HSE06+SOC gives free holes in NaCu2NbS4 (space group Ama2) a Seebeck coefficient at 900 K and a carrier concentration of 1e+18 cm⁻³ of 784 μV K⁻¹, a Seebeck coefficient at 900 K and a carrier concentration of 1e+19 cm⁻³ of 585 μV K⁻¹, a Seebeck coefficient at 900 K and a carrier concentration of 1e+20 cm⁻³ of 387 μV K⁻¹ and a Seebeck coefficient at 900 K and a carrier concentration of 1e+21 cm⁻³ of 189 μV K⁻¹.
HSE06+SOC gives holes in Na3Ir(NO2)6 (space group R-3m) a Seebeck coefficient at 600 K and a carrier concentration of 1e+18 cm⁻³ of 777 μV K⁻¹, a Seebeck coefficient at 600 K and a carrier concentration of 1e+19 cm⁻³ of 579 μV K⁻¹, a Seebeck coefficient at 600 K and a carrier concentration of 1e+20 cm⁻³ of 381 μV K⁻¹ and a Seebeck coefficient at 600 K and a carrier concentration of 1e+21 cm⁻³ of 183 μV K⁻¹.
HSE06+SOC predicts that electrons in CaV2O2F8 (space group C2/m) (remark: The electrons are so heavy that they may hop rather than move in bands, which the calculation assumes) has a (PF/τ)_max (300 K) of 7.1 ×10¹⁰ W/(m K² s), a (PF/τ)_max (600 K) of 5.7 ×10¹⁰ W/(m K² s) and a (PF/τ)_max (900 K) of 4.2 ×10¹⁰ W/(m K² s).
r2SCAN+rVV10 gives TeSe5 (space group C2) a V/N of 27.9 Å³/atom.
r2SCAN+SOC predicts that CB electrons in Cu2MoO4 (space group Fd-3m) (remark: The undoped crystal's own electrons and holes change the coefficient by 10 μV/K or more up to 10¹⁹ per cm³ at 900 K, and the second set's often at heavier doping and lower temperature too. Those values hang on the gap, and on giving electrons and holes the same relaxation time. r2SCAN usually makes a gap too narrow. HSE06 gives these bands a gap of 1.94 eV) has a (PF/τ)_max (300 K) of 32 ×10¹⁰ W/(m K² s), a (PF/τ)_max (600 K) of 53 ×10¹⁰ W/(m K² s) and a (PF/τ)_max (900 K) of 54 ×10¹⁰ W/(m K² s).
DFT-r2SCAN gives CaYO(BO3) (space group Pnma) an ε(0) of 10.1.
r2SCAN+U and HSE06 gives Fe2PdO5 (space group C2/c) an ε(0) of 16.8.
r2SCAN and r2SCAN+rVV10 gives YBiSe3 (space group P21/m) an ε(0) of 27.5.